First-principles data

[G₀W₀@r²SCAN] rhombohedral lead magnesium fluoride PbMgF6 (space group R-3): theoretical band gap by G0W0 = 7.40 eV
[r2SCAN meta-GGA] orthorhombic praseodymium gold silicide Pr3Au4Si4 (space group Immm): formation energy = -0.82 eV per atom